Q: What does r2SCAN meta-GGA give for SrB2C2 (I4/mcm)?
A: The elastic Debye temperature θD is 741.0 K.

Task: estimate the r2SCAN meta-GGA result for orthorhombic mercuric sulfate (HgSO₄) (No. 31).
Answer: elastic Debye temperature θD 263.1 K

Q: What does DFT (PBEsol) give for YNi4Sn (Cmmm)?
A: The elastic Debye temperature θD is 387.4 K.

Task: estimate the DFT (PBEsol) result for SnGeSi4 (P3m1).
Answer: elastic Debye temperature θD 402.2 K

Task: estimate the DFT (PBEsol) result for hexagonal CsY₂TlS₄ (No. 187).
Answer: elastic Debye temperature θD 257.0 K

Q: What does PET-OMAD-S+D3(BJ) (machine-learned potential) give for orthorhombic In₂Ga₂AlSb₅ (No. 44)?
A: The elastic Debye temperature θD is 216.7 K.

Task: estimate the DFT (PBEsol) result for tetragonal CsRbMg₂As₂ (No. 99).
Answer: elastic Debye temperature θD 215.4 K

Q: What does HSE06 hybrid DFT give for hexagonal TaCu₂ (No. 191)?
A: The elastic Debye temperature θD is 364.8 K.

Task: estimate the DFT (PBEsol) result for orthorhombic Ga₂AlAsP₄ (No. 38).
Answer: elastic Debye temperature θD 246.8 K

Q: What does DFT (PBEsol) give for orthorhombic YTeO (No. 64)?
A: The elastic Debye temperature θD is 220.8 K.

Q: What does DFT (PBEsol) give for rhombohedral Hf₂AlN (No. 166)?
A: The elastic Debye temperature θD is 394.9 K.

Q: What does PET-OMat-S (machine-learned potential) give for orthorhombic In₄AlP₃Sb₂ (No. 44)?
A: The elastic Debye temperature θD is 254.4 K.